DFT results

Calculations on C₆HfSi₂Ti₃ (P3m1, No. 156) with r²SCAN yield an electron effective mass of 0.74 m_e.